DFT results

According to r²SCAN+U, rhombohedral Cu4V3O8 (copper vanadium oxide) [#146] has a m_net per magnetic atom (spins free to rotate) of 1.00 μB.

At the r²SCAN+U level, monoclinic YCrNbO6 (yttrium chromium niobium oxide) [#7] (remark: the magnetic order is undecided) shows a maximum atomic magnetic moment μ_max of 2.03 μB and a J_s of 0.23 T.

According to r²SCAN+rVV10, cubic Cu2Ni3S4 (copper nickel sulfide) [#215] has a maximum atomic magnetic moment μ_max of 0.65 μB, a J_s of 0.07 T, a magnitude of the spin polarization at the Fermi level of 9 % and an energy by which FM order is favored over the best competing order of -6 meV per magnetic atom.

At the DFT-r2SCAN level, triclinic W2FePd intermetallic [#2] shows a formation energy from the elements of 0.0 eV/atom.

At the DFT-r2SCAN level, orthorhombic Zr3Mo3B2CN3 [#38] shows an elastic shear modulus of 171 GPa and a Young's modulus of 428 GPa.

According to DFT-HSE06, chalcopyrite LiInSe2 [I-42d] has a calculated band gap of 2.6 eV. When LiInSe2 (Pna21) is measured, the band gap is 2.86 eV.

According to r²SCAN+rVV10, rhombohedral NaHg4SbTe3 [#146] has an elastic shear modulus of 12 GPa and a Young's modulus of 31 GPa.

According to r²SCAN+rVV10, monoclinic Y2IrSe5 (yttrium iridium selenide) [#5] has a V/N of 22 Å³ per atom.

According to DFT-r2SCAN, the (123) surface plane of orthorhombic Cr5PdGa6 intermetallic [#71] has a surface energy per unit area of 1.1 J/m^2.

At the r²SCAN+U level, triclinic CoIrO3 (cobalt iridium oxide) [#2] shows a V/N of 12 Å³ per atom.

At the r²SCAN+U level, Ni2Ga2O5 [Cmcm] shows a V/N of 10 Å³ per atom.

According to DFT-r2SCAN, triclinic GaZr2MoN5 (gallium zirconium molybdenum nitride) [#1] has a formation energy from the elements of -1.2 eV/atom.

According to r²SCAN+U, monoclinic FePdF5 (iron palladium fluoride) [#15] has a ρ of 4.57 g/cm3 and an E_hull (compound itself excluded from the hull) of 45 meV atom⁻¹.

At the DFT-r2SCAN level, the (101) surface plane of orthorhombic NbFeGe (niobium iron germanide) [#62] shows a work function φ of 4.2 eV.

At the DFT-r2SCAN level, the (10-1) surface plane of monoclinic MnOs2O6 (manganese osmium oxide) [#12] shows a surface energy per unit area of 1.4 J/m^2.

According to DFT-r2SCAN, Mg4BeSi5F30 [R-3] has a bulk modulus of 41 GPa.

At the r²SCAN+U+rVV10 level, rhombohedral CoTeO3 (cobalt tellurite) [#148] shows a ρ of 5.34 g/cm3.

According to DFT-HSE06, monoclinic Na21CdZr12O35(NO2) [#6] has a V/N of 13 Å³ per atom.

According to DFT-r2SCAN, trigonal MnScInAlO6 [#157] has a formation energy from the elements of -2.8 eV/atom.

According to DFT-r2SCAN, cubic TaRh6Sb (tantalum rhodium antimonide) [#225] has a formation energy from the elements of -0.4 eV/atom.

According to diffusion Monte Carlo on cohesion (with LDA's fixed nodes, against r²SCAN), trigonal CaAl2C2 (calcium aluminum carbide) [#164] has a DMC correction to the cohesive energy of -0.08 eV/atom.

At the DFT-r2SCAN level, monoclinic Sc10ZrO2N10 [#12] shows a magnetic moment of 0.0 μ_B/atom.

At the r²SCAN+rVV10 level, the (10-17) surface plane of rhombohedral LiBiSe2 (lithium bismuth selenide) [#166] shows a surface energy per unit area of 0.5 J/m^2.

At the DFT-r2SCAN level, tetragonal AGS shows a formation energy from the elements of -0.6 eV/atom. In the lab, it shows a formation enthalpy of -302.8 kJ/mol (298 K, EMF).